Within DD-PBE0, EuFCl (space group P4/nmm) is found to have a computed electronic band gap of 3.25 eV.
Within MS-PBEl, TaRhRu (space group P63/mmc) is found to have a computed electronic band gap of 0.00 eV.